Compound; Space group; Functional; Atomic volume [A^3/atom]
SrTi3O7; C2/c; r2SCAN meta-GGA; 11.8